Calculated properties

Formula, Symmetry, Method, Remark, Result
Au₄Bi₂S, "P2₁/m, #11", r2SCAN+rVV10, -, density 13.38 g/cm^3; energy relative to competing phases 76 meV per atom; E_coh 3.38 eV per atom; DOS at EF 0.30 per eV per atom
Zr2SnS6, P63/mmc, r2SCAN+rVV10, -, formation energy -1.25 eV per atom
Tl₄SnS₄(001) surface, "P2/m, #10", r2SCAN+rVV10, -, ionization potential 5.07 eV
Cd₂AsSe₄F, "P3̄m1, #164", r2SCAN+rVV10, -, V/N 22.6 Å3/atom
Cu2CoScO5, P21, r2SCAN+U, -, magnetization M 0.00 Bohr magnetons per atom
Eu₂Y₂Se₅, "C2/m, #12", r²SCAN, the magnetic order is undecided, magnetization M 1.56 Bohr magnetons per atom
BiRhO4, I41md, HSE06, -, calculated minimum direct band gap 0.48 eV
SrZnSn₅, "Pbam, #55", r²SCAN, -, density 5.74 g/cm^3; energy relative to competing phases 21 meV per atom; E_coh 3.05 eV per atom; DOS at EF 0.03 per eV per atom
RhZrSbSe5, Pm, r2SCAN+rVV10, -, V/N 22.8 Å3/atom
Ruddlesden-Popper Sr₃Cr₂O₇, "I4/mmm, #139", r²SCAN, -, formation energy -2.75 eV per atom
Co₂Pd₅AlS₂(001) surface, "I4/mmm, #139", r²SCAN, -, specific surface energy 0.84 J/m^2
CuCo₂Se₃, "C2/m, #12", r2SCAN+rVV10, -, density 6.57 g/cm^3; energy relative to competing phases 92 meV per atom; E_coh 3.94 eV per atom; DOS at EF 0.39 per eV per atom